## Tl2MgGeSe4 (I-42m)
r²SCAN+rVV10 results
electron effective mass: 0.40 electron masses

## Ru2Sc4Zn (R-3m, #166), 99Ru Mössbauer resonance
r2SCAN results
isomer shift against Ru metal (Ru): 0.25 mm/s
quadrupole coupling (Ru): 0.14 mm/s
field gradient Vzz (Ru): 1.83 ×10²¹ V/m²
field gradient's asymmetry (Ru): 0.00

## O4PrSb (P21/c, #14)
r2SCAN results
field gradient Vzz (Sb): -4.65 ×10²¹ V/m²
field gradient's asymmetry (Sb): 0.83
quadrupole coupling size (Sb): 61.1 MHz
highest NQR line (Sb): 16.6 MHz

## Ge3PV12 (Pmmm, #47)
r2SCAN results
electrons per atom (filled shells, V 3d): 4.0
band centre from the Fermi level (filled shells, V 3d): -1.51 eV
electrons per atom (filled shells, Ge 4s): 1.3
band centre from the Fermi level (filled shells, Ge 4s): -9.64 eV
electrons per atom (filled shells, Ge 4p): 3.3
band centre from the Fermi level (filled shells, Ge 4p): -3.59 eV

## inverse Heusler GaMn2Ni (F-43m, #216)
r2SCAN results
electrons per atom (filled shells, Ga 4p): 3.0
band centre from the Fermi level (filled shells, Ga 4p): -3.67 eV

## C21H15NS2 (P-1)
HSE06 results
calculated band gap: 2.72 eV

## AuGa5Sc6 (Cmmm, #65)
r2SCAN results
absorption of a small sphere in water (400 to 700 nm): 15 μm²/μm³
absorption of a small sphere in water (700 to 1350 nm): 4.2 μm²/μm³

## AcScWO6 (P-31c)
r²SCAN + spin-orbit coupling results
valence spin splitting: 0.00 meV
valence spin splitting coefficient α: 0.00 eV Å
conduction spin splitting: 0.00 meV
conduction spin splitting coefficient α: 0.00 eV Å